the gas-phase dissociation SeCl(NMe2) → Se(NMe2) + Cl was studied in ωB97M-V//ωB97X-D3(BJ) (remark: not checked against measurements), where its bond dissociation energy at 0 K equals 2.56 eV.

the gas-phase dissociation GeMe(NMe2) → GeMe + NMe2 was studied in r2SCAN-D4//ωB97X-D3(BJ) (remark: not checked against measurements), where its bond dissociation energy at 0 K equals 3.13 eV.

the splitting of a free RhH2Cl molecule into neutral RhHCl and H fragments was studied in B2GP-PLYP-D3(BJ)//ωB97X-D3(BJ) (remark: not checked against measurements; a species has a lower, rearranged form), where its bond dissociation energy at 0 K equals 2.72 eV.

the gas-phase dissociation AlH2(vinyl) → AlH(vinyl) + H was studied in B2GP-PLYP-D3(BJ)//ωB97X-D3(BJ) (remark: not checked against measurements), where its bond dissociation energy at 0 K equals 3.55 eV.

Within PBE0-D3(BJ)//ωB97X-D3(BJ), the splitting of a free MoH2F4 molecule into neutral MoH2F3 and F fragments (remark: not checked against measurements) is found to have a bond dissociation energy at 0 K of 3.56 eV.

the gas-phase dissociation ReO(NMe2) → Re(NMe2) + O was studied in B2GP-PLYP-D3(BJ)//ωB97X-D3(BJ) (remark: not checked against measurements), where its bond dissociation energy at 0 K equals 7.13 eV.

Within ωB97M-V//ωB97X-D3(BJ), the gas-phase dissociation Sb(OMe) → Sb + OCH3 (remark: not checked against measurements) is found to have a bond dissociation energy at 0 K of 2.46 eV.

the gas-phase dissociation MoCl4(OMe) → MoCl4 + OCH3 was studied in PBE0-D3(BJ)//ωB97X-D3(BJ) (remark: not checked against measurements), where its bond dissociation energy at 0 K equals 2.11 eV.

Within ωB97M-V//ωB97X-D3(BJ), the gas-phase dissociation SiCl2(NCMe) → SiCl(NCMe) + Cl (NCMe: acetonitrile) (remark: not checked against measurements) is found to have a bond dissociation energy at 0 K of 4.16 eV.

homolytic cleavage of the As–F bond in gaseous AsF was studied in PBE0-D3(BJ)//ωB97X-D3(BJ) (remark: not checked against measurements), where its bond dissociation energy at 0 K equals 4.16 eV.

the gas-phase dissociation GeF4(SMe2) → GeF4 + Me2S was studied in r2SCAN-D4//ωB97X-D3(BJ) (remark: not checked against measurements), where its bond dissociation energy at 0 K equals 0.59 eV.

Within ωB97M-V//ωB97X-D3(BJ), the gas-phase dissociation Al(iBu)Cl2 → AlCl2 + iBu (remark: not checked against measurements) is found to have a bond dissociation energy at 0 K of 3.51 eV.

Within r2SCAN-D4//ωB97X-D3(BJ), the gas-phase dissociation GaMe2(GeH3) → GaMe2 + GeH3 (remark: not checked against measurements) is found to have a bond dissociation energy at 0 K of 2.77 eV.

Within B2GP-PLYP-D3(BJ)//ωB97X-D3(BJ), the gas-phase dissociation Si(allyl)H3 → SiH3 + allyl (remark: not checked against measurements) is found to have a bond dissociation energy at 0 K of 3.03 eV.

Within B2GP-PLYP-D3(BJ)//ωB97X-D3(BJ), the gas-phase dissociation ZrCl3(NHMe) → ZrCl2(NHMe) + Cl (remark: not checked against measurements) is found to have a bond dissociation energy at 0 K of 5.05 eV.

the gas-phase dissociation AlMe3(py) → AlMe2(py) + CH3 (py: pyridine) was studied in B2GP-PLYP-D3(BJ)//ωB97X-D3(BJ) (remark: not checked against measurements), where its bond dissociation energy at 0 K equals 3.17 eV.